Computed values

* K2CoP4O12 (Cc): r²SCAN+U depth of the other spin channel's band edge below the valence band maximum 0.57 eV, width of the fully spin-polarized energy window above the CBM 1.11 eV
* low-temperature chromium triiodide: r²SCAN+U+rVV10 depth of the other spin channel's band edge below the valence band maximum 0.17 eV, width of the fully spin-polarized energy window above the CBM 1.65 eV
* Mg30NiFeO32 (P4/mmm): r²SCAN+U depth of the other spin channel's band edge below the valence band maximum 0.93 eV, width of the fully spin-polarized energy window above the CBM 0.58 eV
* C28H26CuN4O6 (P-1): r²SCAN+rVV10 depth of the other spin channel's band edge below the valence band maximum 0.79 eV, width of the fully spin-polarized energy window above the CBM 0.79 eV